According to DFT (r2SCAN), orthorhombic PtAu14In in Amm2 has a 5p-projected electron count per In site in the occupied bands of 2.4 and an indium 5p band centre (filled states only, Fermi level at zero) of -4.63 eV. At the DFT (r2SCAN) level, monoclinic FeNiP4 in P2/m shows a 3d-projected electron count per Fe site in the occupied bands of 7.0, an iron 3d band centre (filled states only, Fermi level at zero) of -2.34 eV, a 3d-projected electron count per Ni site in the occupied bands of 8.7, a nickel 3d band centre (filled states only, Fermi level at zero) of -3.33 eV, a 3p-projected electron count per P site in the occupied bands of 3.5 and a phosphorus 3p band centre (filled states only, Fermi level at zero) of -4.36 eV. According to DFT (r2SCAN), cubic HfPdZn2 in F-43m has a 5d-projected electron count per Hf site in the occupied bands of 3.7, a hafnium 5d band centre (filled states only, Fermi level at zero) of -2.33 eV, a 4d-projected electron count per Pd site in the occupied bands of 9.3, a palladium 4d band centre (filled states only, Fermi level at zero) of -3.63 eV, a 3d-projected electron count per Zn site in the occupied bands of 9.9 and a zinc 3d band centre (filled states only, Fermi level at zero) of -7.44 eV. At the DFT (r2SCAN) level, tetragonal ScNiRuP2 in I-4m2 shows a 3d-projected electron count per Sc site in the occupied bands of 2.0, a scandium 3d band centre (filled states only, Fermi level at zero) of -2.78 eV, a 3d-projected electron count per Ni site in the occupied bands of 8.9, a nickel 3d band centre (filled states only, Fermi level at zero) of -2.81 eV, a 4d-projected electron count per Ru site in the occupied bands of 7.6 and a ruthenium 4d band centre (filled states only, Fermi level at zero) of -3.44 eV. According to DFT (r2SCAN), LaRu4Ge6 in I-42m has a 4s-projected electron count per Ge site in the occupied bands of 1.4, a germanium 4s band centre (filled states only, Fermi level at zero) of -8.44 eV, a 4p-projected electron count per Ge site in the occupied bands of 2.5 and a germanium 4p band centre (filled states only, Fermi level at zero) of -3.00 eV. At the DFT (r2SCAN) level, Sc3Mg3Zn2 in R3m shows a 3d-projected electron count per Sc site in the occupied bands of 2.2, a scandium 3d band centre (filled states only, Fermi level at zero) of -1.28 eV, a 3d-projected electron count per Zn site in the occupied bands of 10 and a zinc 3d band centre (filled states only, Fermi level at zero) of -7.08 eV. At the DFT (r2SCAN) level, tetragonal Pd15CuBi4 in P4/mmm shows a 6p-projected electron count per Bi site in the occupied bands of 2.9 and a bismuth 6p band centre (filled states only, Fermi level at zero) of -4.70 eV. According to r2SCAN+U, inverse spinel copper(II) gallate in P4122 has a 2p-projected electron count per O site in the occupied bands of 5.0 and a barycentre of the filled part of the O 2p band referenced to the valence band edge E_v of -3.23 eV. According to DFT (r2SCAN), tetragonal LaCo2Si2 in P4/nmm has a 3p-projected electron count per Si site in the occupied bands of 2.9 and a silicon 3p band centre (filled states only, Fermi level at zero) of -3.34 eV. At the DFT (r2SCAN) level, monoclinic Ba3Zn2In3 in C2/m shows a 5p-projected electron count per In site in the occupied bands of 2.9 and an indium 5p band centre (filled states only, Fermi level at zero) of -1.44 eV. According to r2SCAN+rVV10, monoclinic PtTiSe4 in P2/m has a 5d-projected electron count per Pt site in the occupied bands of 8.4, a barycentre of the filled part of the Pt 5d band referenced to the valence band edge E_v of -4.37 eV, a 3d-projected electron count per Ti site in the occupied bands of 2.6, a barycentre of the filled part of the Ti 3d band referenced to the valence band edge E_v of -3.07 eV, a 4p-projected electron count per Se site in the occupied bands of 4.4 and a barycentre of the filled part of the Se 4p band referenced to the valence band edge E_v of -3.27 eV. At the r2SCAN+U level, CuSe3O9 in Cc shows a 3d-projected electron count per Cu site in the occupied bands of 9.1, a barycentre of the filled part of the Cu 3d band referenced to the valence band edge E_v of -3.04 eV, a 4p-projected electron count per Se site in the occupied bands of 1.7, a barycentre of the filled part of the Se 4p band referenced to the valence band edge E_v of -5.07 eV, a 2p-projected electron count per O site in the occupied bands of 4.8 and a barycentre of the filled part of the O 2p band referenced to the valence band edge E_v of -2.55 eV.